Simulation summary

Calculations on LaRhSi3 (I4mm) with PET-MAD-S 1.6 (machine-learned potential) yield a volume of 17.9 Å³/atom.